Formula  System  Method  Remark  Harmonic O-H stretching frequency [cm⁻¹]  Bond length d(O-H) [angstrom]  H Bader charge [e]
H interstitial in amorphous In-Ga-Zn-O (In:Ga:Zn = 1:2:1)  q = -1, hydroxyl, r(O–Ga) = 1.95 Å, r(O–In) = 2.14 Å, r(H···O) = 1.55 Å for the next-nearest O  r2SCAN meta-GGA  a learned potential made the glass; this method's wavenumbers just missed their lab check  2893  1.008  0.64
interstitial H in amorphous In-Zn oxide (In:Zn = 2:1)  charge -1, as a hydroxyl whose O is bonded to Zn at 1.98 Å, In at 2.09 Å, In at 2.52 Å, with the next O 1.74 Å from H  r2SCAN meta-GGA  a learned potential made the glass; this method's wavenumbers just missed their lab check  3442  0.977  0.60
H interstitial in amorphous In-Ga-Zn-O (In:Ga:Zn = 1:3:2)  q = +1, hydroxyl, r(O–Ga) = 1.93 Å, r(O–In) = 2.29 Å, r(H···O) = 1.71 Å for the next-nearest O  r2SCAN meta-GGA  a learned potential made the glass; this method's wavenumbers just missed their lab check  3116  0.998  0.63
H interstitial in amorphous In-Ga-Zn-O (In:Ga:Zn = 10:1:1)  -1 charge, hydroxyl H on an O linked to In at 2.17, 2.20, 2.31 Å, next O at 2.51 Å from H  r2SCAN meta-GGA  a learned potential made the glass; this method's wavenumbers just missed their lab check  3645  0.971  0.57
amorphous indium zinc oxide (In:Zn = 5:1 in atomic ratio) with interstitial hydrogen  charge state +1, hydroxyl group, O–Zn bonds 2.04 and 2.25 Å, O–In bond 2.20 Å, nearest H···O contact 2.66 Å  r2SCAN meta-GGA  a learned potential made the glass; this method's wavenumbers just missed their lab check  3759  0.965  0.57
H interstitial in amorphous In-Ga-Zn-O (In:Ga:Zn = 5:1:3)  q = -1, hydroxyl, r(O–Zn) = 1.96 Å, r(O–In) = 2.10 Å, r(H···O) = 2.58 Å for the next-nearest O  r2SCAN meta-GGA  a learned potential made the glass; this method's wavenumbers just missed their lab check  3525  0.975  0.55
H interstitial in amorphous In-Ga-Zn-O (In:Ga:Zn = 1:3:6)  -1 charge state, OH with O bonded to Zn×2 (1.93/1.97 Å) and In (2.51 Å), d(H···O) = 1.71 Å to the next O  r2SCAN meta-GGA  a learned potential made the glass; this method's wavenumbers just missed their lab check  3284  0.987  0.61
amorphous gallium zinc oxide (Ga:Zn = 2:1 in atomic ratio) with interstitial hydrogen  charge -1 (hydroxyl), O–Ga bond length 1.92 Å, O–Zn 2.04 and 2.43 Å, H to next O 1.64 Å  r2SCAN meta-GGA  a learned potential made the glass; this method's wavenumbers just missed their lab check  3154  0.992  0.61